amorphous HfO2 surface with an OH density of 6.7 nm⁻², reaction [C4H9S]* + InMe3 → Me* + [C4H9S]InMe2 (InMe3 = trimethylindium) at a full inhibitor layer of butanethiol (bound by BuSH + OH* → C4H9S* + H2O; 3.3 per nm²), simulation cell cross-section 1.19 nm²
functional: rev-vdW-DF2//r²SCAN+rVV10
remark: not checked against measurements; from a constrained structure, not a true saddle; one patch of a glass that a learned potential made; the products lie above the transition state
TS energy relative to separated reactants: 0.11 eV